Simulation summary

Within HISS, a neutral oxygen self-interstitial (O_{i}) in As2FeO6Sr2 (space group C2/m) (cell size N_atoms = 33) (remark: doubtful) is found to have a theoretical max. energy gap near E_F of 4.079 eV. A neutral vacant calcium site (Vac_{Ca}) in CaNiSi3 (space group I4mm) (relative to the pure elements, supercell of 25 atoms) was studied in PET-OMat-S (machine-learned potential), where its defect formation energy equals 2.78 eV. BaSrTa2N2O4 (space group Cm) was studied in DFT-PBEsol (remark: doubtful: the cell and its end members may not have kept one structure), where its SrTaNO2–BaTaNO2 mixing energy (Ima2 endmembers as reference) equals 8.677 meV per atom. Within MACE-MPA-0 (machine-learned potential), Ge4Se3TeZn4 (space group P3m1) is found to have a Γ-point frequency of the computational cell's topmost phonon branch of 160.8 1/cm. Ba2InOSr (space group P4/mmm) was studied in DFT-r2SCAN, where its unit-cell parameter a equals 5.572 Å and its c lattice constant equals 5.106 Å. The (100) surface of Ca2HfO4 (space group Pbam) (14.2 Å film) was studied in HISS, where its theoretical E_gap equals 4.19 eV. NbO8ScTaY (space group P2) was studied in DFT-r2SCAN, where its theoretical E_gap equals 4.15 eV. A neutral vacant thallium site (Vac_{Tl}) in F5Rb4Tl (space group I4) (cell size N_atoms = 40) was studied in WC, where its net spin magnetization integrated over the cell equals 1 μB and its highest spin moment of any atom equals 0.369 μB.